{"compound": "aqueous [Cr(H3SiO4)(OH)(H2O)4]⁺", "system": "octahedral, quartet, ligand bound by 1 O, protonated at O ×3; ligand, in any protonation state: silicate", "method": "ωB97M-V/SMD//B3LYP-D4 with 12 explicit outer waters", "total intrinsic atomic orbital charge on the outer waters [e]": 0.48}
{"compound": "amorphous In-Ga-Zn oxide (In:Ga:Zn = 2:1:3)", "system": "Ga atom (bonded to 4 O; 3.95 Å from the defect) at an O vacancy with two H 3.6 and 3.9 Å away (charge +2; as one H on metal and a hydroxyl; the missing O was bonded to 1 In and 3 Zn; the metals nearest to the vacant site are Zn at 1.7 Å, Zn at 2.2 Å, Zn at 2.2 Å, In at 2.5 Å and Zn at 3.0 Å)", "method": "LAK on r²SCAN geometries", "remark": "such values missed their lab check; a learned potential made the glass", "quadrupole coupling C_Q of ⁷¹Ga [MHz]": 19.9}
{"compound": "gas-phase abstraction Ru(cod)(CO)3 + OH → Ru(cyclo[CH2CH2CHCHCH2CHCHCH])(CO)3 + H2O", "system": "cod: 1,5-cyclooctadiene", "method": "ωB97M-V//ωB97X-D3(BJ)", "Eckart tunneling factor at the highest transition state (100 °C)": 1, "Eckart tunneling factor at the highest transition state (200 °C)": 1, "Eckart tunneling factor at the highest transition state (300 °C)": 1, "Eckart tunneling factor at the highest transition state (400 °C)": 1}
{"compound": "AlI3* → AlI2* + I* on the Al-terminated Al3Ta(110) surface with 8.6 CH3O/nm² preadsorbed", "system": "periodic surface cell of 1.4 square nanometres", "method": "harmonic transition-state theory on optB88-vdW//rev-vdW-DF2", "remark": "the same calculation in rev-vdW-DF2 missed its lab check on clean surfaces' barriers; the layer has a lower arrangement that the search missed; the surface itself rearranges; only an estimate, as no saddle converged; may be too fast, as any rise to the separated fragments isn't counted", "log10 of the reaction probability per collision from the gas (300 °C, if the layer doesn't block it)": -3.3}
{"compound": "Si", "space_group": "Fd-3m", "system": "interstitial Mo at the Frank partial of vacancy type, Burgers vector 1/3⟨111⟩, line along ⟨110⟩, fault plane (111), core structure: 5/7 ring, with every atom fourfold, one defect per 15.4 Å of line", "method": "r2SCAN", "remark": "this method missed its lab check", "binding energy to the dislocation (positive if they attract, Fermi level 0.15 eV above the valence band) [eV]": 1.15, "binding energy to the dislocation (positive if they attract, Fermi level 0.54 eV above the valence band) [eV]": 1.13}
{"compound": "Σ27 (115)[1-10] symmetric tilt grain boundary in bcc Ta", "method": "PBEsol + Landauer transport", "remark": "the same calculation in r2SCAN missed its lab check; may depend on the cell's size", "specific resistance [fΩ m²]": 1.03, "mean electron reflection probability [%]": 65.1, "Landauer conductance per area [×10¹⁵ S/m²]": 0.6324}
{"compound": "Zr-N bond-breaking reaction in wet etching of an oxidized zirconium nitride surface (modeled as the cluster ZrF3-NH2) by aqueous HF2⁻", "system": "explicit solvation by 3 further H2O, 1 mol dm⁻³ etchant, mechanism in which the metal first coordinates the new ligand", "method": "PBE0-D3(BJ)/SMD//B3LYP-D4", "remark": "this method missed its lab check; the metal has fewer neighbors than in many solids, so may react far more easily than its film; the metal may hold too few waters; ωB97M-V's barriers on metals are below measured ones", "Gibbs energy barrier at 25 °C (largest rise from the reactants or any minimum reached first) [kJ/mol]": 46.9, "log10 of the Eyring rate per bond in s⁻¹ (25 °C, 1 mol/L of etchant)": 4.6}
{"compound": "amorphous mixed oxide of indium, gallium and zinc in the atomic proportions 3:1:2", "system": "O atom (bonded to 1 In, 1 Ga and 2 Zn; 3.51 Å from the defect) at interstitial H (charge -1; as a hydroxyl; nearest metals Ga at 2.4 Å, Ga at 2.5 Å, In at 2.6 Å, In at 2.7 Å and Zn at 3.2 Å)", "method": "HSE06 on r²SCAN geometries", "remark": "such values missed their lab check; a learned potential made the glass; it may ionize in a larger cell; metals trap two of the electrons, and in HSE06 such forms are almost never as stable as charge +1", "quadrupole coupling C_Q of ¹⁷O [MHz]": 1.77}
{"compound": "thermal ALD of iridium from (1,3-butadiene)(cyclopentadienyl)iridium and HCOOH on Ir(211)", "system": "doses: 10 Pa for 2 s then 100 Pa for 10 s, with 5 s purges", "method": "a mean-field microkinetic model on r²SCAN+rVV10//rev-vdW-DF2 (worse than guessing on published processes)", "remark": "this model missed its lab check; every site acts as a step edge in the model; the precursor already loosens a ligand as it lands; the model has no sink for the precursor's carbon, so any that stays limits growth; no growth of Ir, with solid C favoured; that may be false, as this functional puts deposition too far uphill; not yet steady", "net Ir growth per cycle (200 °C) [atoms/nm²]": 0.00}
{"compound": "hexagonal lanthanum oxide", "space_group": "P-3m1", "system": "H-N pair (H_i–N_O), charge -1, spin 1/2, on the O site with 6 La at a mean 2.73 Å, about C3v symmetry, nucleus: La with 7 O at 2.36 to 2.82 Å, 4.23 Å from the atom with the most spin, mean of 3 alike", "method": "DD-PBE0 on HSE06 geometries", "remark": "hardly checked against measurements for such a metal; this charge is never the stable one; the orbital term is left out, and may be large; the isotropic part lacks core polarization", "isotropic ¹³⁹La hyperfine coupling a [MHz]": -9.63, "axial ¹³⁹La hyperfine coupling b (A∥ = a + 2b) [MHz]": 2.26}
{"compound": "gaseous GeClBr2", "system": "name: dibromochlorogermyl radical", "method": "G0W0@ωB97X-D3(BJ)//ωB97X-D3(BJ)", "remark": "not checked against measurements", "binding energy of occupied level 1 (counted from the highest, with levels of like energy grouped) [eV]": 9.4, "binding energy of occupied level 2 (counted from the highest, with levels of like energy grouped) [eV]": 11.1, "binding energy of occupied level 3 (counted from the highest, with levels of like energy grouped) [eV]": 11.4, "binding energy of occupied level 4 (counted from the highest, with levels of like energy grouped) [eV]": 11.6, "binding energy of occupied level 5 (counted from the highest, with levels of like energy grouped) [eV]": 11.9, "binding energy of occupied level 6 (counted from the highest, with levels of like energy grouped) [eV]": 11.9}
{"compound": "m-hafnium oxide", "system": "Mg-C pair (Mg_Hf–C_O), charge -2, on the O site with 3 Hf at 2.04 to 2.14 Å, atom: Hf with 6 O at 2.13 to 2.19 Å and 1 C at 2.15 Å, 2.1 Å from the defect", "method": "PBEsol ΔSCF on r²SCAN geometries", "remark": "such values missed their lab check, which had only other elements; the frozen core may make Hf's shifts 10 to 20% too large", "core-level Hf 4f binding-energy shift (relative to the perfect crystal) [eV]": -1.13}
{"compound": "amorphous Ga-Zn-O with Ga:Zn = 1:5", "system": "Zn atom (bonded to 4 O; 2.60 Å from the defect) at interstitial H (charge +1; as a hydroxyl; nearest metals Zn at 2.4 Å, Ga at 2.5 Å, Zn at 2.6 Å, Zn at 2.6 Å and Zn at 2.8 Å)", "method": "HSE06 on r²SCAN geometries", "remark": "such values missed their lab check; a learned potential made the glass; includes a lasting rearrangement of the glass", "quadrupole coupling C_Q of ⁶⁷Zn [MHz]": 37.2}
{"compound": "carbon", "space_group": "Fd-3m", "system": "W on a lattice site, overall spin moment 2 μB when the defect charge is 0, 1 μB when it is -1", "method": "DD-r²SCAN", "remark": "such values missed their lab check", "emission width at 0 K (electron capture at charge 0) [eV]": 0.12, "emission width at 0 K (hole capture at charge -1) [eV]": 0.12}
{"compound": "Al7BN8", "space_group": "Cm", "system": "Ag substituting for Al, atomically ordered alloy, substitution at the 4b Wyckoff site, 4 neighbouring N atoms, average site–N distance 1.90 Å", "method": "r2SCAN", "distance from the Ag atom to its nearest neighbour, N (charge +3) [Å]": 2.06, "displacement of the Ag atom from the lattice site (charge +3) [Å]": 0.50, "distance from the Ag atom to its nearest neighbour, N (charge +2) [Å]": 2.10, "displacement of the Ag atom from the lattice site (charge +2) [Å]": 0.31, "distance from the Ag atom to its nearest neighbour, N (charge -1) [Å]": 2.13, "displacement of the Ag atom from the lattice site (charge -1) [Å]": 0.24}
{"compound": "cubic SrTiO3", "space_group": "Pm-3m", "system": "Pb on Ti's site", "method": "r2SCAN", "remark": "this charge state isn't settled", "distance from the Pb atom to its nearest neighbour, O (charge +1) [Å]": 2.08, "displacement of the Pb atom from the lattice site (charge +1) [Å]": 0.01}
{"compound": "monoclinic gallium oxide", "system": "vacancy-N pair (V_Ga–N_O), with the Ga site 4-coordinated by O (⟨d⟩ = 1.84 Å) and the O site 3-coordinated by Ga (⟨d⟩ = 1.87 Å), net spin moment 0 μ_B at q = +2, 1 μ_B at q = +1", "method": "DD-r²SCAN", "remark": "one charge is never the lowest (negative U); the same atoms are lower as another defect; it has rearranged away from the named sites", "mass-weighted displacement ΔQ between the charge states (+2/+1) [amu^½ Å]": 2.87, "largest displacement of an atom between the charge states (+2/+1) [Å]": 0.19}
{"compound": "ordered Hf0.5Zr0.5O2", "space_group": "Pc", "system": "Sr-F pair (Sr_Hf–F_O), ordered alloy, ground-state structure in each charge state", "method": "HSE06", "remark": "unreliable, as a carrier is only weakly bound; not checked against measurements", "slope of the formation energy with tensile biaxial strain in the (001) plane (charge -3, Fermi level at the valence band top) [meV/%]": -164, "slope of the formation energy with tensile strain under uniaxial stress along [100] (charge -3, Fermi level at the valence band top) [meV/%]": -5}
{"compound": "wurtzite GaN", "space_group": "P63mc", "system": "Cu on Ga's site, neutral, 2 unpaired electrons, 1e20 defects/cm³, averaged over directions", "method": "r²SCAN + T-matrix and Boltzmann transport", "remark": "this method missed its lab check; leaves out scattering by the defect's spin or reorientation; rough, as its electronic state depends on the k-points", "reduction of the lattice thermal conductivity at 300 K [%]": 51, "added thermal resistivity at 300 K [m K/kW]": 4.4}
{"compound": "OH-containing amorphous SiO2 (OH/Si molar ratio 1/6, cell composition Si36O75H6)", "system": "reaction Si-O + HBr → Si-Br + H-O of one molecule with one Si-O bond, attack at the Si of one SiO4 unit, 1.61 Å bond taken as typical, leaving O shared by 2 Si with a bridging angle of 170°", "method": "r²SCAN+rVV10", "remark": "this method missed its lab check on reaction energies; the glass is a bond-switching model; the attacked bond doesn't fully break", "free energy of reaction (each gas at 1 bar, 25 °C) [eV]": 1.87, "free energy of reaction (each gas at 1 bar, 400 °C) [eV]": 2.47, "free energy of reaction (each gas at 1 bar, 900 °C) [eV]": 3.23}
{"compound": "indium antimonide", "space_group": "F-43m", "system": "sheared along [11-2] on (111), cell otherwise free to relax", "method": "PBEsol", "true shear stress (at 1.4% shear strain) [GPa]": 0.23, "true shear stress (at 3.5% shear strain) [GPa]": 0.56, "true shear stress (at 7% shear strain) [GPa]": 1.03, "true shear stress (at 10.5% shear strain) [GPa]": 1.44, "true shear stress (at 14% shear strain) [GPa]": 1.76, "true shear stress (at 17.5% shear strain) [GPa]": 2.02}
{"compound": "bare alpha-Al2O3 (1-102)", "system": "surface Al atom (bonded to 5 O, and to O of the adsorbate; 0.1 Å below the adsorbate-free surface's top heavy atom; one of 2 alike) beside intact adsorbed acetic acid, 0.82 nm⁻² coverage", "method": "PBEsol ΔSCF on r²SCAN+rVV10 geometries", "remark": "its calibration, in a metal, may not carry over; at best metastable, as a reacted form is lower", "core-level Al 2p3/2 binding energy (from the vacuum level of the adsorbate-free surface, calibrated to one measured line) [eV]": 78.96}
{"compound": "1T-PtSe2-monolayer-supported Re6 cluster", "system": "lowest-energy geometry found, no chemical reaction with the support", "method": "HSE06+D3(BJ)//r²SCAN+rVV10", "remark": "the same calculation in r2SCAN+rVV10 missed its lab check; rests on an intact structure that is metastable against reacting with the surface", "binding energy per atom against isolated adatoms (positive if bound) [eV]": 2.90, "binding energy per atom against free atoms (positive if bound) [eV]": 4.70}
{"compound": "titanium trialuminide", "space_group": "I4/mmm", "system": "unsupported 3.21-nm-thick nanosheet with (001) faces, made, D0_22, 15-layer slab with Al termination on both sides, T = 300 K, transport along [010]", "method": "RPBE on rescaled r²SCAN geometries", "remark": "not checked against measurements", "ballistic conductance per width [G₀/nm]": 16.4, "ballistic conductance per cross-sectional area [×10¹⁵ S/m²]": 0.392, "ratio to the bulk's ballistic conductance per area": 0.730, "ratio to the bulk's conductivity (at the same constant relaxation time)": 0.608}
{"compound": "a-InGaZnO4 at a low density of 5.53 g/cm³", "system": "O atom (neighbours In at 2.05 Å (which has 5 O), In at 2.05 Å (4 O), In at 2.19 Å (6 O); 3.08 Å from the defect) at an O vacancy with one H 2.4 Å away (charge 0; as H on metal; the missing O was bonded to 2 In and 1 Zn; the metals nearest to the vacant site are In at 1.9 Å, In at 2.3 Å, Zn at 2.4 Å, In at 3.2 Å and Zn at 3.3 Å)", "method": "HSE06 on r²SCAN geometries", "remark": "a learned potential made the glass; this form is never the stable one in HSE06", "net s spin on the atom (in its PAW sphere) [electrons]": 0.005, "net p spin on the atom (in its PAW sphere) [electrons]": 0.082}
{"compound": "amorphous In-Zn oxide (In:Zn = 2:1)", "system": "In atom (bonded to 6 O at 2.08 to 2.37 Å), defect-free, quenched sample 7", "method": "HSE06 on r²SCAN geometries", "remark": "such values missed their lab check, which had only other elements; a learned potential made the glass", "quadrupole coupling C_Q of ¹¹⁵In [MHz]": -271}
{"compound": "intermediate in the aqueous oxidation of the Si-Si bond of SiH(OSiH3)2-SiH3 (a cluster model of silicon's native oxide) by ClO⁻", "system": "3 further explicit waters, etchant at 1 mol/L, multistep oxidation; at this point: adduct", "method": "ωB97M-V/SMD//B3LYP-D4", "Si-Si Wiberg bond order (bond to the leaving group)": 0.85, "intrinsic atomic orbital charge on the central Si [e]": 1.22, "intrinsic atomic orbital charge on the leaving Si [e]": 0.28}
{"compound": "2H-molybdenum disulfide", "system": "Ti-O pair (Ti_Mo–O_S), 2H polytype, at the measured lattice, charge -2, atom: O with 1 Ti at 2.02 Å and 2 Mo at 2.06 Å, part of the defect", "method": "r²SCAN ΔSCF", "remark": "such values missed their lab check", "core-level O 1s binding-energy shift (relative to O on S's site at charge 0) [eV]": -1.27, "initial-state part of the O 1s shift (relative to O on S's site at charge 0) [eV]": -1.35, "final-state (screening) part of the O 1s shift (relative to O on S's site at charge 0) [eV]": 0.08}
{"compound": "rutile titanium dioxide", "space_group": "P4_2/mnm", "system": "Tc substituting for Ti, overall spin moment 3 μB when the defect charge is 0, 2 μB when it is -1", "method": "r2SCAN", "remark": "one charge would lose its carrier to a band; depends on the cell's size; from an extrapolated curve; such values missed their lab check", "relaxation energy (charge -1, from the geometry of charge 0) [eV]": 0.62, "Huang Rhys factor (charge -1, from the geometry of charge 0)": 17}
{"compound": "amorphous Ga-Zn-O with Ga:Zn = 5:1", "system": "O atom (bonded to 2 Ga and 1 Zn; 2.68 Å from the defect) at interstitial H (charge +1; as a hydroxyl; nearest metals Ga at 2.5 Å, Ga at 2.6 Å, Ga at 3.1 Å, Ga at 3.4 Å and Ga at 3.5 Å)", "method": "HSE06 on r²SCAN geometries", "remark": "such values missed their lab check; a learned potential made the glass", "quadrupole coupling C_Q of ¹⁷O [MHz]": 4.76}
{"compound": "reaction TiCpCl3* → TiCpCl2* + Cl* on Al-terminated γ-TiAl(110) precovered with 6.6 H per nm²", "system": "periodic surface cell of 1.37 square nanometres", "method": "rev-vdW-DF2", "remark": "this method missed its lab check on clean surfaces' barriers; counts from the reactant's rearranged layer; the top may be too high, as its layer is in a higher form than the reactant's; it binds differently on the clean surface; the clean surface's value is doubtful", "energy of the transition state less that on the clean surface, both relative to the gas [eV]": -0.88}
{"compound": "Ge (Fd-3m) doped with 1.56 at.% substitutional Mg (6.8×10²⁰ cm⁻³)", "system": "periodic charge-neutral doping, pristine r2SCAN lattice constants, SOC not included, using the L-valley conduction band edge", "method": "LAK on r²SCAN geometries", "remark": "the same calculation in HSE06 missed its lab check; the band is ill-defined at some k-points; the Fermi level is uncertain", "rise of the absorption edge [eV]": 0.625}